DFT results

LAK on r2SCAN geometries gives a Zn atom (bonded to 4 O; 3.27 Å from the defect) at an O vacancy (charge +2; the missing O was bonded to 1 In and 2 Ga; nearest metals In at 2.5 Å, Ga at 2.6 Å, Ga at 2.8 Å, Zn at 3.3 Å and Zn at 3.3 Å) in amorphous InGaZnO4 of low density (4.75 g/cm³) (remark: such values missed their lab check; a learned potential made the glass) a C_Q (e²qQ/h) of ⁶⁷Zn of 25.1 MHz.